Relaxed structures from a DFT study of MoF6 adsorbed on Si-terminated Mo3Si(110) precovered with 5.9 CH3 per nm²

They can include metastable forms and reference structures, such as a clean host or a free molecule. Learned potentials proposed many of the starting structures, and made any amorphous part.

A slab (C8F6H24Mo49Si24, net moment 1.9 μB), relaxed in rev-vdW-DF2 with the first 32 atoms held:
111
Lattice="11.9807 0 0 -3.9936 11.2955 0 0 0 27.5" pbc="T T F"
Si 5.99 0 6
Si 9.984 1.412 6
Si 1.997 2.824 6
Si 5.99 4.236 6
Si -1.997 5.648 6
Si 1.997 7.06 6
Si 5.99 8.472 6
Si -1.997 9.884 6
Mo 0.499 0.706 6.865
Mo 3.494 0.706 6.865
Mo -0.499 3.53 6.865
Mo 8.486 3.53 6.865
Mo 4.493 6.354 6.865
Mo 7.488 6.354 6.865
Mo 0.499 9.178 6.865
Mo 3.494 9.178 6.865
Mo 7.987 0.706 7.729
Mo 5.99 2.118 7.729
Mo 3.994 3.53 7.729
Mo 1.997 4.942 7.729
Mo 0 6.354 7.729
Mo -1.997 7.766 7.729
Mo 7.987 9.178 7.729
Mo 5.99 10.589 7.729
Mo 1.498 2.118 8.594
Mo 10.483 2.118 8.594
Mo 6.489 4.942 8.594
Mo 9.485 4.942 8.594
Mo 2.496 7.766 8.594
Mo 5.491 7.766 8.594
Mo -1.498 10.589 8.594
Mo 1.498 10.589 8.594
Si 0.008 0.006 9.428
Si 4.008 1.413 9.419
Si 7.977 2.84 9.444
Si 0.002 4.239 9.436
Si 4.011 5.624 9.438
Si 7.998 7.072 9.418
Si -0.018 8.472 9.426
Si 3.998 9.896 9.437
Mo 9.411 0.678 10.333
Mo 6.546 0.802 10.331
Mo 2.565 3.567 10.342
Mo 1.472 6.283 10.322
Mo -1.488 6.41 10.342
Mo 6.55 9.242 10.318
Mo 5.458 3.437 10.374
Mo -2.552 9.11 10.383
Mo 2.009 0.733 11.126
Mo -0.002 2.133 11.103
Mo 9.971 3.517 11.132
Mo 6.016 6.411 11.094
Mo 3.977 7.755 11.087
Mo 1.993 9.141 11.098
Mo 0.007 10.603 11.11
Mo 8.007 4.956 11.163
Mo 0.457 4.886 11.987
Mo 3.53 5.072 12.027
Mo -0.437 7.811 11.975
Mo 4.408 10.504 12.007
Mo 7.57 10.701 11.969
Mo 4.399 1.922 12.136
Mo 7.556 2.247 12.192
Mo 8.351 7.591 12.207
Si 5.99 4.335 12.683
Si 5.984 8.516 12.731
Si 2.019 11.169 12.673
Si 9.989 1.389 12.798
Si 1.964 2.849 12.818
Si -1.97 9.93 12.768
Si -1.955 5.637 12.854
Si 1.974 7.032 12.852
H 3.994 5.189 14.147
H 4.4 9.878 14.247
F 4.626 1.984 14.277
F 7.306 2.177 14.337
C 5.09 4.924 14.27
C 8.309 7.662 14.435
C 5.178 9.074 14.379
F 1.842 10.968 14.429
H 5.573 5.856 14.599
C -1.653 10.116 14.639
C 10.407 1.222 14.658
C 1.746 2.759 14.715
C 10.115 5.038 14.669
H 7.758 6.745 14.718
C 1.946 7.459 14.722
H 11.209 0.478 14.816
H -1.057 4.298 14.765
H 4.634 8.242 14.849
H -1.064 11.033 14.787
H -2.682 7.604 14.9
H 2.167 8.521 14.9
H 7.791 8.517 14.889
H 1.515 1.729 15.026
H 0.924 3.416 15.039
H 9.171 4.549 14.957
H -1.072 9.271 15.04
H 10.765 2.181 15.055
H 5.096 4.19 15.083
H 0.944 7.241 15.126
H 5.908 9.492 15.085
H 9.52 0.907 15.226
H 2.663 3.078 15.229
H -2.588 10.19 15.213
H 2.667 6.841 15.282
H -1.658 5.861 15.367
Mo 5.959 1.39 15.705
F 7.439 0.527 16.445
F 5.913 3.002 16.689
F 4.544 0.73 16.755

A slab (C8F6H24Mo49Si24, net moment 1.8 μB), relaxed in rev-vdW-DF2 with the first 32 atoms held:
111
Lattice="11.9807 0 0 -3.9936 11.2955 0 0 0 27.5" pbc="T T F"
Si 5.99 0 6
Si 9.984 1.412 6
Si 1.997 2.824 6
Si 5.99 4.236 6
Si -1.997 5.648 6
Si 1.997 7.06 6
Si 5.99 8.472 6
Si -1.997 9.884 6
Mo 0.499 0.706 6.865
Mo 3.494 0.706 6.865
Mo -0.499 3.53 6.865
Mo 8.486 3.53 6.865
Mo 4.493 6.354 6.865
Mo 7.488 6.354 6.865
Mo 0.499 9.178 6.865
Mo 3.494 9.178 6.865
Mo 7.987 0.706 7.729
Mo 5.99 2.118 7.729
Mo 3.994 3.53 7.729
Mo 1.997 4.942 7.729
Mo 0 6.354 7.729
Mo -1.997 7.766 7.729
Mo 7.987 9.178 7.729
Mo 5.99 10.589 7.729
Mo 1.498 2.118 8.594
Mo 10.483 2.118 8.594
Mo 6.489 4.942 8.594
Mo 9.485 4.942 8.594
Mo 2.496 7.766 8.594
Mo 5.491 7.766 8.594
Mo -1.498 10.589 8.594
Mo 1.498 10.589 8.594
Si 0.007 0.007 9.43
Si 4.015 1.42 9.427
Si 7.978 2.839 9.441
Si -0.002 4.239 9.434
Si 4.011 5.627 9.431
Si 7.992 7.072 9.418
Si -0.02 8.475 9.424
Si 3.999 9.896 9.436
Mo 9.413 0.675 10.335
Mo 6.552 0.794 10.329
Mo 2.562 3.567 10.336
Mo 1.454 6.289 10.312
Mo -1.492 6.414 10.343
Mo 6.551 9.239 10.321
Mo 5.466 3.44 10.395
Mo -2.555 9.111 10.385
Mo 2.013 0.738 11.128
Mo 0.005 2.136 11.104
Mo 9.974 3.516 11.127
Mo 6.008 6.398 11.104
Mo 3.976 7.752 11.08
Mo 1.992 9.14 11.098
Mo 0.006 10.605 11.106
Mo 8.006 4.955 11.154
Mo 0.461 4.884 11.981
Mo 3.508 5.042 11.982
Mo -0.435 7.814 11.977
Mo 4.406 10.494 12.012
Mo 7.574 10.703 11.973
Mo 4.407 1.944 12.148
Mo 7.568 2.238 12.175
Mo 8.353 7.596 12.206
Si 6.014 4.363 12.738
Si 5.975 8.51 12.727
Si 2.015 11.168 12.668
Si 9.995 1.393 12.794
Si 1.977 2.858 12.838
Si -1.962 5.637 12.846
Si 1.973 7.031 12.832
Si -1.968 9.94 12.766
H 4.412 9.921 14.233
F 4.667 1.994 14.305
F 7.32 2.164 14.323
C 8.335 7.689 14.431
C 5.196 9.121 14.369
F 1.807 10.958 14.411
C 5.692 4.834 14.558
H 5.659 5.931 14.607
C -1.607 10.094 14.633
C 10.417 1.224 14.651
C 1.753 2.708 14.731
C 10.143 5.036 14.658
H 7.79 6.772 14.721
C 2.085 7.339 14.719
H 11.256 0.523 14.809
H -0.966 4.372 14.762
H -1.003 11.001 14.778
H 9.243 4.461 14.928
H -2.652 7.639 14.889
H 4.66 8.305 14.874
H 2.213 8.407 14.948
H 7.815 8.543 14.883
H 1.645 1.656 15.033
H 4.747 4.43 14.95
H -1.025 9.237 15.008
H 10.725 2.199 15.054
H 0.861 3.26 15.06
H 5.937 9.559 15.05
H 9.545 0.865 15.216
H 2.626 3.129 15.25
H 6.501 4.473 15.208
H 2.921 6.771 15.16
H 1.157 6.985 15.195
H -2.527 10.17 15.231
H -1.716 5.869 15.364
Mo 5.985 1.358 15.713
F 7.464 0.418 16.353
F 4.569 0.692 16.761
F 6.05 2.868 16.83

A slab (C8F6H24Mo49Si24, net moment 1.8 μB), relaxed in rev-vdW-DF2 with the first 32 atoms held:
111
Lattice="11.9807 0 0 -3.9936 11.2955 0 0 0 27.5" pbc="T T F"
Si 5.99 0 6
Si 9.984 1.412 6
Si 1.997 2.824 6
Si 5.99 4.236 6
Si -1.997 5.648 6
Si 1.997 7.06 6
Si 5.99 8.472 6
Si -1.997 9.884 6
Mo 0.499 0.706 6.865
Mo 3.494 0.706 6.865
Mo -0.499 3.53 6.865
Mo 8.486 3.53 6.865
Mo 4.493 6.354 6.865
Mo 7.488 6.354 6.865
Mo 0.499 9.178 6.865
Mo 3.494 9.178 6.865
Mo 7.987 0.706 7.729
Mo 5.99 2.118 7.729
Mo 3.994 3.53 7.729
Mo 1.997 4.942 7.729
Mo 0 6.354 7.729
Mo -1.997 7.766 7.729
Mo 7.987 9.178 7.729
Mo 5.99 10.589 7.729
Mo 1.498 2.118 8.594
Mo 10.483 2.118 8.594
Mo 6.489 4.942 8.594
Mo 9.485 4.942 8.594
Mo 2.496 7.766 8.594
Mo 5.491 7.766 8.594
Mo -1.498 10.589 8.594
Mo 1.498 10.589 8.594
Si 0.003 0.008 9.429
Si 4.016 1.418 9.431
Si 7.981 2.835 9.442
Si -0.003 4.244 9.427
Si 4.011 5.627 9.427
Si 7.993 7.078 9.422
Si -0.025 8.476 9.426
Si 3.998 9.89 9.426
Mo 9.411 0.662 10.332
Mo 6.559 0.792 10.333
Mo 2.568 3.569 10.331
Mo 1.45 6.29 10.309
Mo -1.496 6.418 10.343
Mo 6.555 9.244 10.33
Mo 5.471 3.437 10.393
Mo -2.571 9.129 10.399
Mo 2.014 0.738 11.14
Mo 0.019 2.147 11.088
Mo 9.976 3.523 11.128
Mo 6.009 6.392 11.101
Mo 3.971 7.747 11.076
Mo 1.989 9.142 11.098
Mo 0.004 10.603 11.107
Mo 8.005 4.953 11.155
Mo 0.459 4.881 11.975
Mo 3.509 5.045 11.978
Mo -0.444 7.812 11.979
Mo 4.381 10.463 12.013
Mo 7.599 10.737 12.017
Mo 4.417 1.946 12.151
Mo 7.579 2.238 12.194
Mo 8.355 7.589 12.218
Si 9.993 1.399 12.722
Si 6.009 4.358 12.739
Si 5.973 8.492 12.707
Si 2.009 11.169 12.674
Si 1.992 2.87 12.833
Si 1.965 7.027 12.827
Si -1.981 9.938 12.794
Si -1.962 5.637 12.853
H 4.418 9.973 14.199
H 7.474 11.19 14.245
F 4.681 1.988 14.321
F 7.334 2.18 14.33
C 5.154 9.12 14.321
C 10.757 0.769 14.363
C 8.335 7.67 14.444
F 1.807 10.949 14.416
C 5.69 4.83 14.56
H 5.652 5.928 14.609
C -1.501 10.017 14.64
C 1.784 2.735 14.731
H -1.153 4.166 14.715
C 10.104 4.993 14.655
H 7.763 6.769 14.731
C 2.071 7.33 14.716
H 11.368 1.558 14.819
H 4.55 8.316 14.761
H -0.923 10.939 14.796
H -2.658 7.592 14.912
H 7.833 8.539 14.89
H -0.86 9.17 14.936
H 4.747 4.423 14.953
H 9.12 4.601 14.96
H 2.173 8.399 14.953
H 9.98 0.435 15.065
H 1.748 1.685 15.06
H 0.868 3.248 15.062
H 5.882 9.483 15.059
H 2.637 3.218 15.229
H 6.5 4.473 15.211
H 2.917 6.778 15.158
H 1.15 6.951 15.185
H -2.383 10.023 15.296
H -1.57 5.777 15.362
Mo 6.014 1.349 15.716
F 7.52 0.415 16.305
F 4.618 0.671 16.784
F 6.085 2.858 16.836

A slab (C8F6H24Mo49Si24, net moment 1.6 μB), relaxed in rev-vdW-DF2 with the first 32 atoms held:
111
Lattice="11.9807 0 0 -3.9936 11.2955 0 0 0 27.5" pbc="T T F"
Si 5.99 0 6
Si 9.984 1.412 6
Si 1.997 2.824 6
Si 5.99 4.236 6
Si -1.997 5.648 6
Si 1.997 7.06 6
Si 5.99 8.472 6
Si -1.997 9.884 6
Mo 0.499 0.706 6.865
Mo 3.494 0.706 6.865
Mo -0.499 3.53 6.865
Mo 8.486 3.53 6.865
Mo 4.493 6.354 6.865
Mo 7.488 6.354 6.865
Mo 0.499 9.178 6.865
Mo 3.494 9.178 6.865
Mo 7.987 0.706 7.729
Mo 5.99 2.118 7.729
Mo 3.994 3.53 7.729
Mo 1.997 4.942 7.729
Mo 0 6.354 7.729
Mo -1.997 7.766 7.729
Mo 7.987 9.178 7.729
Mo 5.99 10.589 7.729
Mo 1.498 2.118 8.594
Mo 10.483 2.118 8.594
Mo 6.489 4.942 8.594
Mo 9.485 4.942 8.594
Mo 2.496 7.766 8.594
Mo 5.491 7.766 8.594
Mo -1.498 10.589 8.594
Mo 1.498 10.589 8.594
Si 11.973 0.001 9.432
Si 4.002 1.413 9.438
Si 8 2.821 9.427
Si -0.015 4.243 9.421
Si 3.985 5.652 9.444
Si 7.997 7.059 9.434
Si 0.003 8.462 9.428
Si 4 9.898 9.434
Mo 6.548 0.756 10.301
Mo 5.459 3.481 10.336
Mo 2.538 3.591 10.318
Mo 1.446 6.306 10.335
Mo -2.506 9.107 10.336
Mo 6.52 9.248 10.328
Mo 9.42 0.628 10.384
Mo -1.436 6.432 10.389
Mo 2.002 0.714 11.094
Mo 0.015 2.123 11.111
Mo 9.966 3.522 11.104
Mo 7.972 4.936 11.113
Mo 5.995 6.357 11.113
Mo 4.027 7.799 11.11
Mo -0.02 10.576 11.139
Mo 2.001 9.183 11.164
Mo 4.452 2.054 12.002
Mo 7.485 2.164 12.03
Mo 0.437 4.809 11.973
Mo 3.588 4.999 12.009
Mo 8.444 7.693 11.986
Mo 7.542 10.663 11.97
Mo -0.348 7.946 12.203
Mo 4.34 10.443 12.177
Si 5.911 0.05 12.741
Si 2.025 7.028 12.724
Si 10.023 1.471 12.764
Si 2.011 2.841 12.808
Si 9.934 5.601 12.764
Si 6.033 8.466 12.807
Si -2.036 9.89 12.827
Si 5.97 4.226 12.859
H 3.586 5.569 14.192
C 2.812 6.374 14.341
F 4.389 10.489 14.303
C -0.299 7.873 14.425
F 1.595 10.973 14.445
C 10.313 1.56 14.647
C 9.94 5.262 14.644
C 2.105 2.612 14.71
C 6.298 4.438 14.729
C 6.246 8.167 14.685
H 0.289 8.772 14.684
C -2.265 10.408 14.653
H -3.052 11.175 14.727
H 11.173 2.226 14.803
H 9.3 4.384 14.809
H 3.336 7.197 14.846
H 6.734 5.426 14.933
H 0.198 7.011 14.886
H 7.211 7.666 14.876
H -1.284 7.966 14.896
H 3.038 2.094 14.985
H -1.032 5.036 15.023
H 2.059 5.943 15.017
H 10.533 0.571 15.078
H 1.263 2.019 15.092
H 6.984 3.66 15.094
H 5.445 7.532 15.092
H -1.331 10.83 15.057
H 9.442 1.97 15.172
H 2.103 3.591 15.212
H 9.544 6.111 15.22
H 6.247 9.126 15.222
F 7.307 1.41 15.282
H 5.357 4.337 15.293
H -2.567 9.552 15.274
F 2.791 9.105 15.882
Mo 3.173 10.935 15.928
F 4.635 10.927 17.093
F 5.992 0.071 17.329

A slab (C8F6H24Mo49Si24, net moment 1.9 μB), relaxed in rev-vdW-DF2 with the first 32 atoms held:
111
Lattice="11.9807 0 0 -3.9936 11.2955 0 0 0 27.5" pbc="T T F"
Si 5.99 0 6
Si 9.984 1.412 6
Si 1.997 2.824 6
Si 5.99 4.236 6
Si -1.997 5.648 6
Si 1.997 7.06 6
Si 5.99 8.472 6
Si -1.997 9.884 6
Mo 0.499 0.706 6.865
Mo 3.494 0.706 6.865
Mo -0.499 3.53 6.865
Mo 8.486 3.53 6.865
Mo 4.493 6.354 6.865
Mo 7.488 6.354 6.865
Mo 0.499 9.178 6.865
Mo 3.494 9.178 6.865
Mo 7.987 0.706 7.729
Mo 5.99 2.118 7.729
Mo 3.994 3.53 7.729
Mo 1.997 4.942 7.729
Mo 0 6.354 7.729
Mo -1.997 7.766 7.729
Mo 7.987 9.178 7.729
Mo 5.99 10.589 7.729
Mo 1.498 2.118 8.594
Mo 10.483 2.118 8.594
Mo 6.489 4.942 8.594
Mo 9.485 4.942 8.594
Mo 2.496 7.766 8.594
Mo 5.491 7.766 8.594
Mo -1.498 10.589 8.594
Mo 1.498 10.589 8.594
Si 11.971 0.016 9.444
Si 3.995 1.415 9.436
Si 8.005 2.8 9.438
Si 0.011 4.248 9.418
Si 3.976 5.648 9.426
Si 7.991 7.073 9.437
Si 0.007 8.478 9.428
Si 4.008 9.884 9.419
Mo 6.558 0.743 10.342
Mo 5.465 3.459 10.322
Mo 2.505 3.586 10.341
Mo -1.437 6.418 10.318
Mo -2.569 9.149 10.333
Mo 6.546 9.274 10.331
Mo 9.451 0.613 10.374
Mo 1.442 6.286 10.383
Mo 1.984 0.694 11.132
Mo 10.009 3.587 11.094
Mo 7.971 4.931 11.087
Mo 5.986 6.318 11.098
Mo 4.001 7.779 11.109
Mo 2.009 9.204 11.126
Mo -0.001 10.605 11.103
Mo 0.02 2.132 11.164
Mo 4.452 2.062 11.987
Mo 7.523 2.248 12.027
Mo 3.558 4.987 11.974
Mo 8.401 7.68 12.008
Mo -0.416 7.878 11.969
Mo 4.399 10.393 12.136
Mo 0.363 4.767 12.207
Mo 7.556 10.719 12.192
Si 9.984 1.511 12.683
Si -2.004 5.692 12.729
Si 6.013 8.346 12.673
Si 5.957 0.025 12.819
Si 2.024 7.105 12.767
Si -1.991 9.861 12.798
Si 2.039 2.815 12.854
Si 5.968 4.209 12.852
H 7.989 2.369 14.146
H 8.394 7.062 14.242
C 9.085 2.1 14.27
F 4.624 10.456 14.277
F 7.306 10.65 14.338
C 0.318 4.837 14.435
C 9.173 6.26 14.376
F 5.833 8.145 14.429
H 9.569 3.032 14.599
C 2.347 7.281 14.639
C 2.139 2.217 14.668
H -0.231 3.919 14.717
C 5.947 4.635 14.723
C -1.578 9.699 14.659
C 1.754 11.219 14.716
H 2.965 1.497 14.766
H 2.947 8.19 14.789
H -0.751 8.983 14.819
H 1.309 4.78 14.9
H 8.631 5.43 14.853
H -0.2 5.691 14.89
H 6.153 5.699 14.899
H 4.886 0.526 15.04
H 1.205 1.707 14.954
H 2.92 6.427 15.035
H 1.591 10.177 15.03
H 9.089 1.367 15.083
H 4.952 4.4 15.134
H -2.076 6.683 15.078
H -1.255 10.67 15.061
H 6.643 0.302 15.229
H 1.414 7.363 15.215
H -2.456 9.355 15.222
H 6.682 4.028 15.277
H 2.326 3.045 15.367
Mo 5.958 9.862 15.705
F 7.438 8.997 16.444
F 9.905 0.178 16.689
F 4.543 9.2 16.754

A slab (C8F6H24Mo49Si24, net moment 0.5 μB), relaxed in rev-vdW-DF2 with the first 32 atoms held:
111
Lattice="11.9807 0 0 -3.9936 11.2955 0 0 0 27.5" pbc="T T F"
Si 5.99 0 6
Si 9.984 1.412 6
Si 1.997 2.824 6
Si 5.99 4.236 6
Si -1.997 5.648 6
Si 1.997 7.06 6
Si 5.99 8.472 6
Si -1.997 9.884 6
Mo 0.499 0.706 6.865
Mo 3.494 0.706 6.865
Mo -0.499 3.53 6.865
Mo 8.486 3.53 6.865
Mo 4.493 6.354 6.865
Mo 7.488 6.354 6.865
Mo 0.499 9.178 6.865
Mo 3.494 9.178 6.865
Mo 7.987 0.706 7.729
Mo 5.99 2.118 7.729
Mo 3.994 3.53 7.729
Mo 1.997 4.942 7.729
Mo 0 6.354 7.729
Mo -1.997 7.766 7.729
Mo 7.987 9.178 7.729
Mo 5.99 10.589 7.729
Mo 1.498 2.118 8.594
Mo 10.483 2.118 8.594
Mo 6.489 4.942 8.594
Mo 9.485 4.942 8.594
Mo 2.496 7.766 8.594
Mo 5.491 7.766 8.594
Mo -1.498 10.589 8.594
Mo 1.498 10.589 8.594
Si 3.996 1.415 9.441
Si 7.984 2.82 9.442
Si 0.002 4.239 9.439
Si 3.992 5.646 9.44
Si 7.989 7.062 9.44
Si -0.002 8.468 9.439
Si 3.996 9.887 9.442
Si 7.985 11.293 9.441
Mo 9.45 0.656 10.337
Mo 6.525 0.755 10.337
Mo 5.457 3.48 10.335
Mo 2.532 3.581 10.333
Mo 1.463 6.304 10.335
Mo -1.462 6.404 10.335
Mo -2.532 9.126 10.333
Mo 6.524 9.227 10.335
Mo 1.997 0.706 11.121
Mo 0.003 2.121 11.117
Mo 9.985 3.531 11.117
Mo 7.987 4.941 11.122
Mo 5.99 6.353 11.118
Mo 3.994 7.766 11.122
Mo 1.996 9.175 11.117
Mo -0.003 10.586 11.117
Mo 4.454 2.063 11.993
Mo 7.526 2.17 11.999
Mo 0.461 4.888 11.994
Mo 3.531 4.996 11.992
Mo 8.45 7.711 11.992
Mo -0.46 7.819 11.994
Mo 4.454 10.537 11.999
Mo 7.527 10.644 11.992
Si 5.995 0.013 12.841
Si 9.98 1.399 12.841
Si 2.009 2.839 12.845
Si 5.979 4.22 12.847
Si -1.987 5.66 12.846
Si 1.988 7.048 12.847
Si 6.002 8.488 12.847
Si -2.008 9.867 12.844
C 10.199 1.728 14.7
C 1.859 2.565 14.729
C 6.135 4.509 14.725
C 9.8 5.394 14.728
C 2.189 7.31 14.728
C 5.851 8.196 14.725
C -1.858 10.139 14.729
C 1.783 10.974 14.699
H 10.918 2.542 14.862
H 9.163 4.525 14.941
H 6.791 5.366 14.932
H 5.193 7.341 14.932
H 2.819 8.184 14.941
H 1.062 10.161 14.858
H 1.213 1.705 14.954
H -1.218 11.004 14.955
H 9.234 2.007 15.149
H 2.748 10.689 15.146
H 5.43 0.583 15.221
H 10.55 0.822 15.219
H 2.855 2.386 15.166
H 1.439 3.462 15.213
H 6.541 3.615 15.223
H 5.142 4.712 15.158
H -1.195 5.232 15.193
H 9.354 6.288 15.193
H 2.647 6.42 15.188
H 1.204 7.461 15.199
H 6.845 7.99 15.154
H 5.448 9.091 15.225
H -1.431 9.245 15.21
H -2.855 10.31 15.167
F 7.375 1.865 16.628
F 4.601 10.83 16.63
F 9.634 1.565 17.943
F 2.339 11.131 17.94
Mo 7.983 0.7 17.988
F 7.364 1.881 19.278
F 4.606 10.817 19.28

A slab (C8H24Mo48Si24), relaxed in rev-vdW-DF2 with the first 32 atoms held:
104
Lattice="11.9807 0 0 -3.9936 11.2955 0 0 0 27.5" pbc="T T F"
Si 5.99 0 6
Si 9.984 1.412 6
Si 1.997 2.824 6
Si 5.99 4.236 6
Si -1.997 5.648 6
Si 1.997 7.06 6
Si 5.99 8.472 6
Si -1.997 9.884 6
Mo 0.499 0.706 6.865
Mo 3.494 0.706 6.865
Mo -0.499 3.53 6.865
Mo 8.486 3.53 6.865
Mo 4.493 6.354 6.865
Mo 7.488 6.354 6.865
Mo 0.499 9.178 6.865
Mo 3.494 9.178 6.865
Mo 7.987 0.706 7.729
Mo 5.99 2.118 7.729
Mo 3.994 3.53 7.729
Mo 1.997 4.942 7.729
Mo 0 6.354 7.729
Mo -1.997 7.766 7.729
Mo 7.987 9.178 7.729
Mo 5.99 10.589 7.729
Mo 1.498 2.118 8.594
Mo 10.483 2.118 8.594
Mo 6.489 4.942 8.594
Mo 9.485 4.942 8.594
Mo 2.496 7.766 8.594
Mo 5.491 7.766 8.594
Mo -1.498 10.589 8.594
Mo 1.498 10.589 8.594
Si 0.008 0.019 9.427
Si 3.991 1.414 9.439
Si 7.993 2.82 9.44
Si 0.001 4.24 9.43
Si 3.984 5.658 9.437
Si 7.992 7.059 9.438
Si 0.006 8.462 9.436
Si 3.999 9.887 9.428
Mo 9.457 0.652 10.342
Mo 6.533 0.753 10.329
Mo 5.452 3.474 10.319
Mo 2.514 3.59 10.342
Mo -1.449 6.394 10.349
Mo -2.544 9.123 10.332
Mo 6.544 9.256 10.284
Mo 1.442 6.273 10.383
Mo 1.988 0.693 11.11
Mo 7.982 4.93 11.11
Mo 6.008 6.352 11.134
Mo 4.007 7.785 11.115
Mo 1.993 9.196 11.113
Mo -0.006 10.592 11.127
Mo 0.009 2.129 11.157
Mo 9.995 3.543 11.151
Mo 4.481 2.051 11.986
Mo 7.522 2.171 11.998
Mo 3.573 4.992 11.979
Mo 8.435 7.715 12.005
Mo -0.472 7.852 11.994
Mo 4.437 10.534 12.01
Mo 7.525 10.65 12.031
Mo 0.378 4.767 12.199
Si 6.035 8.55 12.67
Si 5.997 0.024 12.849
Si 9.968 1.407 12.835
Si 2.038 2.804 12.825
Si 5.978 4.197 12.837
Si 9.955 5.669 12.841
Si 2.02 7.12 12.751
Si -2.004 9.88 12.829
C 0.456 4.882 14.421
C 2.318 2.264 14.643
C 2.429 7.28 14.614
H 3.132 1.524 14.683
C 10.109 1.617 14.733
H -0.181 4.035 14.732
C 6.031 4.526 14.727
C 9.367 5.699 14.665
H 8.374 6.168 14.722
H 3.085 8.157 14.705
C -1.942 10.045 14.739
C 1.824 10.986 14.729
H 1.445 4.738 14.867
H 6.096 5.603 14.938
H 0.031 5.792 14.857
H 1.197 10.101 14.908
H 11.035 2.141 15.013
H 2.968 6.397 14.992
H 1.413 1.79 15.055
H 9.251 2.189 15.121
H 9.288 4.676 15.065
H -2.842 10.564 15.107
H -1.056 10.602 15.073
H 5.368 0.562 15.232
H 10.101 0.626 15.214
H 6.893 4.02 15.188
H 5.114 4.127 15.188
H 1.53 7.427 15.229
H -1.924 9.04 15.188
H 2.815 10.814 15.177
H 2.597 3.116 15.28
H -1.924 6.275 15.298
